Within DFT (PBEsol), FePd3Cu(010) (space group Cmcm, No. 63) (8.9 Å thin film) is found to have a surface energy of 1.72 J m⁻². Within hybrid DFT (HSE06), Rh8Pd(110) (space group I4/mmm, No. 139) (11.4 Å thin film) is found to have an electronic DOS in a window of about ±0.2 eV centered on the Fermi energy of 1.003 states/eV per atom. TaNi3(0001) (space group R-3m, No. 166) (19.2 Å thin film) was studied in SCAN+rVV10, where its workfunction equals 5.16 eV. Within hybrid DFT (HSE06), Cs2CaCdI6 (space group P-3m1, No. 164) is found to have a calculated minimum vertical band gap of 3.396 eV.